Computed values

r2SCAN+rVV10 gives layered hexagonal (held flat) Al0.67Sc0.33N with Ca on 18.8% of the cation sites and compensating vacancies on 6.25% of the N sites (stress-free, one quasi-random Al23Sc16Ca9N45 cell) a cell volume divided by the number of cation sites of 24.40 Å3 and an axial ratio c/a of 1.257.
r2SCAN+rVV10 predicts that zinc-blende-type GaN alloyed with Hf, with cation-site fractions of 12.5% Hf and 4.17% compensating vacancies (0 GPa, Ga<sub>40</sub>Hf<sub>6</sub>N<sub>48</sub> quasirandom supercell, single configuration) has a cell volume divided by the number of cation sites of 23.23 Å3.
r2SCAN+rVV10 gives polar orthorhombic (Pca21) ZrO<sub>2</sub> with Y on 6.25% of the cation sites and Ta on 6.25% of the cation sites ((001) layer under equibiaxial strain of +2%, one Zr<sub>28</sub>Y<sub>2</sub>Ta<sub>2</sub>O<sub>64</sub> special quasi-random cell, domain-wall-free switching with interchange of spacer and polar sublayers) a saddle-point volume per cation site of 35.25 Å3 and a calculated electronic band gap (at the transition state) of 4.28 eV.
r2SCAN+rVV10 gives Hf<sub>0.5</sub>Zr<sub>0.5</sub>O<sub>2</sub> with the tetragonal P42/nmc structure (on a (001) polar-phase template at +1% epitaxial strain, in its own energetically favored orientation, one Hf<sub>16</sub>Zr<sub>16</sub>O<sub>64</sub> quasirandom configuration) a cell volume divided by the number of cation sites of 34.02 Å3 and a mean of the two in-plane normal stresses (positive in tension) of 4.8 GPa.
r2SCAN+rVV10 gives polar orthorhombic (Pca21) HfO<sub>2</sub> with La on 6.25% of the cation sites and Ta on 6.25% of the cation sites (σ = 0, Hf<sub>28</sub>La<sub>2</sub>Ta<sub>2</sub>O<sub>64</sub> SQS (one configuration), lowest path found for P reversal of 32 f.u., no constraint on the path) (remark: the saddle is unconfirmed) a saddle-point volume per cation site of 33.70 Å3 and a calculated electronic band gap (at the transition state) of 4.13 eV.
r2SCAN+rVV10 gives ZnO (wurtzite), Cd content 4.17% of cation sites (zero stress, one Zn<sub>46</sub>Cd<sub>2</sub>O<sub>48</sub> SQS supercell, coherent switching path through the planar layered-hexagonal structure) a saddle-point volume per cation site of 22.72 Å3, a c/a ratio in the transition-state geometry of 1.303 and a calculated electronic band gap (at the transition state) of 1.36 eV.
r2SCAN+rVV10 gives polar orthorhombic (Pca21) HfO<sub>2</sub> with La on 3.12% of the cation sites and Nb on 3.12% of the cation sites (zero stress, single Hf<sub>30</sub>LaNbO<sub>64</sub> SQS cell, homogeneous polarization switching with polar and spacer layers interchanged) (remark: another path to the same state is lower) a saddle-point volume per cation site of 35.46 Å3 and a calculated electronic band gap (at the transition state) of 3.88 eV.
r2SCAN+rVV10 predicts that yttrium-doped tetragonal Hf<sub>0.5</sub>Zr<sub>0.5</sub>O<sub>2</sub> (space group P42/nmc) with Y on 6.25% of its cation sites and compensating vacancies on 1.56% of its O sites (on a (001) polar-phase template at -3% epitaxial strain, in its own energetically favored orientation, one Hf<sub>15</sub>Zr<sub>15</sub>Y<sub>2</sub>O<sub>63</sub> quasirandom configuration) has a cell volume divided by the number of cation sites of 32.66 Å3 and a mean of the two in-plane normal stresses (positive in tension) of -9.4 GPa.
r2SCAN+rVV10 predicts that wurtzite AlN with Zn on 6.25% of the cation sites and compensating vacancies on 2.08% of the N sites (0 GPa, Al<sub>45</sub>Zn<sub>3</sub>N<sub>47</sub> quasirandom supercell, single configuration) has a cell volume divided by the number of cation sites of 21.07 Å3, an axial ratio c/a of 1.600 and a mean wurtzite internal parameter u of 0.3844.
r2SCAN+rVV10 gives polar orthorhombic (Pca21) Hf<sub>0.5</sub>Zr<sub>0.5</sub>O<sub>2</sub> with B on 6.25% of the cation sites and compensating vacancies on 1.56% of the O sites (cell relaxed to zero stress, single Hf<sub>15</sub>Zr<sub>15</sub>B<sub>2</sub>O<sub>63</sub> SQS, all units switched together via the tetragonal structure) (remark: the tetragonal structure is distorted) a saddle-point volume per cation site of 33.69 Å3 and a calculated electronic band gap (at the transition state) of 4.49 eV.
r2SCAN+rVV10 gives P42/nmc-phase HfO<sub>2</sub> with 12.5% Ce on the cation sublattice, dopants filling neighbouring cation planes one by one, the planes normal to the b axis of the polar phase (Hf<sub>28</sub>Ce<sub>4</sub>O<sub>64</sub> periodic cell, no epitaxial constraint, relaxed lattice) a cell volume divided by the number of cation sites of 33.87 Å3.
r2SCAN+rVV10 predicts that ZrO<sub>2</sub>, tetragonal, S.G. P42/nmc, cation sites 6.25% Y and 6.25% Nb (on a (001) polar-phase template at 0% epitaxial strain, in its own energetically favored orientation, one Zr<sub>28</sub>Y<sub>2</sub>Nb<sub>2</sub>O<sub>64</sub> quasirandom configuration) has a cell volume divided by the number of cation sites of 34.02 Å3 and a mean of the two in-plane normal stresses (positive in tension) of 0.6 GPa.
r2SCAN+rVV10 gives rock salt ZnO with uncompensated vacancies on 6.25% of the O sites (Zn<sub>48</sub>O<sub>45</sub> periodic cell, no epitaxial constraint, relaxed lattice) (remark: an electronic state is unsure) a cell volume divided by the number of cation sites of 19.12 Å3.
r2SCAN+rVV10 gives zinc-blende-type GaN alloyed with Mg and Nb at cation fractions of 25% and 12.5%, respectively (0 GPa, Ga<sub>30</sub>Mg<sub>12</sub>Nb<sub>6</sub>N<sub>48</sub> quasirandom supercell, single configuration) a cell volume divided by the number of cation sites of 24.11 Å3.
r2SCAN+rVV10 gives Si-alloyed polar Pca2₁ ZrO<sub>2</sub> with Si on 6.25% of cation sites ((111)-oriented film at 0% biaxial strain, single Zr<sub>30</sub>Si<sub>2</sub>O<sub>64</sub> special quasirandom structure) a cell volume divided by the number of cation sites of 33.78 Å3, a d<sub>polar</sub>, anion average, referenced to fluorite sites of 0.218 Å and a mean of the two in-plane normal stresses (positive in tension) of -0.9 GPa.
r2SCAN+rVV10 gives polar orthorhombic (Pca21) HfO<sub>2</sub> with Ca on 3.12% of the cation sites and compensating vacancies on 1.56% of the O sites (on a (111) polar-phase template at +3% epitaxial strain, in its own energetically favored orientation, one Hf<sub>31</sub>CaO<sub>63</sub> quasirandom configuration) a cell volume divided by the number of cation sites of 34.37 Å3 and a mean of the two in-plane normal stresses (positive in tension) of 8.9 GPa.
r2SCAN+rVV10 predicts that Zr-alloyed polar Pca2₁ HfO<sub>2</sub> with Zr on 25% of cation sites (0 GPa, Hf<sub>24</sub>Zr<sub>8</sub>O<sub>64</sub> quasirandom supercell, single configuration) has a cell volume divided by the number of cation sites of 33.30 Å3 and a d<sub>polar</sub>, anion average, referenced to fluorite sites of 0.288 Å.
r2SCAN+rVV10 gives GaN:Sb (8.33 cat%), layered hexagonal structure with the layers fixed flat (0 GPa, Ga<sub>44</sub>Sb<sub>4</sub>N<sub>48</sub> quasirandom supercell, single configuration) a cell volume divided by the number of cation sites of 23.23 Å3 and an axial ratio c/a of 1.408.
r2SCAN+rVV10 predicts that polar orthorhombic (Pca21) Hf0.5Zr0.5O2 with Si on 6.25% of the cation sites and uncompensated vacancies on 3.12% of the O sites (stress-free, one quasi-random Hf15Zr15Si2O62 cell, uniform polarization reversal with the polar and spacer layers swapping roles) (remark: the polar phase is strongly distorted) has a saddle-point volume per cation site of 33.17 Å3 and a calculated electronic band gap (at the transition state) of 1.36 eV.
r2SCAN+rVV10 predicts that zinc-blende-type Al<sub>0.67</sub>Sc<sub>0.33</sub>N alloyed with B at a cation fraction of 4.17% (0 GPa, Al<sub>30</sub>Sc<sub>16</sub>B<sub>2</sub>N<sub>48</sub> quasirandom supercell, single configuration) has a cell volume divided by the number of cation sites of 22.79 Å3.
r2SCAN+rVV10 predicts that polar orthorhombic (Pca21) HfO2 with Gd on 12.5% of the cation sites and compensating vacancies on 3.12% of the O sites (stress-free, one quasi-random Hf28Gd4O62 cell, uniform polarization reversal with the polar and spacer layers swapping roles) (remark: 4f levels left out) has a saddle-point volume per cation site of 34.12 Å3 and a calculated electronic band gap (at the transition state) of 4.34 eV.
r2SCAN+rVV10 gives Ti-alloyed polar Pca2₁ HfO<sub>2</sub> with Ti on 6.25% of cation sites ((001)-oriented film at -1% epitaxial strain, biaxial, one Hf<sub>30</sub>Ti<sub>2</sub>O<sub>64</sub> special quasirandom structure, uniform switching through the Pbcm phase, oxygen ions passing through the cation planes) a saddle-point volume per cation site of 31.89 Å3 and a calculated electronic band gap (at the transition state) of 3.51 eV.
r2SCAN+rVV10 predicts that monoclinic (P21/c) Hf0.5Zr0.5O2 with Mg on 6.25% of the cation sites and compensating vacancies on 3.12% of the O sites (clamped to the polar phase's (001) plane at +2% biaxial strain, in its own lowest orientation, one quasi-random Hf15Zr15Mg2O62 cell) has a cell volume divided by the number of cation sites of 34.63 Å3 and a mean of the two in-plane normal stresses (positive in tension) of 0.6 GPa.
r2SCAN+rVV10 predicts that polar orthorhombic (Pca21) Hf<sub>0.5</sub>Zr<sub>0.5</sub>O<sub>2</sub> with Gd on 6.25% of the cation sites and Ta on 6.25% of the cation sites (σ = 0, Hf<sub>14</sub>Zr<sub>14</sub>Gd<sub>2</sub>Ta<sub>2</sub>O<sub>64</sub> SQS (one configuration), lowest path found for P reversal of 32 f.u., no constraint on the path) (remark: 4f levels left out) has a saddle-point volume per cation site of 33.87 Å3 and a calculated electronic band gap (at the transition state) of 4.38 eV.
r2SCAN+rVV10 gives wurtzite GaN with B on 16.7% of the cation sites ((0001) film at -1% biaxial strain, one quasi-random Ga40B8N48 cell, lowest unconstrained path found for polarization reversal in 48 formula units) a saddle-point volume per cation site of 20.84 Å3, a c/a ratio in the transition-state geometry of 1.714 and a calculated electronic band gap (at the transition state) of 2.79 eV.
r2SCAN+rVV10 predicts that AlN:Lu (8.33 cat%), layered hexagonal structure with the layers fixed flat (0% biaxial strain relative to the wurtzite phase's (0001) plane, one Al<sub>44</sub>Lu<sub>4</sub>N<sub>48</sub> SQS cell) has a cell volume divided by the number of cation sites of 19.31 Å3, an axial ratio c/a of 1.418 and a mean of the two in-plane normal stresses (positive in tension) of -31.8 GPa.
r2SCAN+rVV10 predicts that Ti-alloyed polar Pca2₁ HfO<sub>2</sub> with Ti on 25% of cation sites (0 GPa, Hf<sub>24</sub>Ti<sub>8</sub>O<sub>64</sub> quasirandom supercell, single configuration) has a cell volume divided by the number of cation sites of 31.98 Å3 and a d<sub>polar</sub>, anion average, referenced to fluorite sites of 0.273 Å.
r2SCAN+rVV10 gives antipolar orthorhombic Hf<sub>0.5</sub>Zr<sub>0.5</sub>O<sub>2</sub> (Pbca) with 6.25 cat.% Al, 6.25 cat.% Sc and charge-compensating oxygen vacancies (3.12% of O sites) (0 GPa, Hf<sub>14</sub>Zr<sub>14</sub>Al<sub>2</sub>Sc<sub>2</sub>O<sub>62</sub> quasirandom supercell, single configuration) a cell volume divided by the number of cation sites of 32.83 Å3.
r2SCAN+rVV10 gives polar orthorhombic Hf<sub>0.5</sub>Zr<sub>0.5</sub>O<sub>2</sub> (space group Pca2_1) with 6.25% of the cations replaced by Gd and 3.12% of the anions replaced by F (zero stress, single Hf<sub>15</sub>Zr<sub>15</sub>Gd<sub>2</sub>O<sub>62</sub>F<sub>2</sub> SQS cell, homogeneous polarization switching with polar and spacer layers interchanged) (remark: 4f levels left out) a saddle-point volume per cation site of 34.13 Å3 and a calculated electronic band gap (at the transition state) of 4.73 eV.
r2SCAN+rVV10 predicts that polar orthorhombic (Pca21) ZrO2 with Ba on 3.12% of the cation sites and compensating vacancies on 1.56% of the O sites ((111) film at 0% biaxial strain, one quasi-random Zr31BaO63 cell) has a cell volume divided by the number of cation sites of 34.20 Å3, a d<sub>polar</sub>, anion average, referenced to fluorite sites of 0.291 Å and a mean of the two in-plane normal stresses (positive in tension) of -0.2 GPa.
r2SCAN+rVV10 gives non-polar orthorhombic Hf<sub>0.5</sub>Zr<sub>0.5</sub>O<sub>2</sub> (space group Pbcn) co-doped with 6.25 cat.% In and 6.25 cat.% Ta (0 GPa, Hf<sub>14</sub>Zr<sub>14</sub>In<sub>2</sub>Ta<sub>2</sub>O<sub>64</sub> quasirandom supercell, single configuration) a cell volume divided by the number of cation sites of 36.62 Å3.
r2SCAN+rVV10 predicts that zinc-blende-type GaN alloyed with Sc at a cation fraction of 4.17% (0 GPa, Ga<sub>46</sub>Sc<sub>2</sub>N<sub>48</sub> quasirandom supercell, single configuration) has a cell volume divided by the number of cation sites of 22.86 Å3.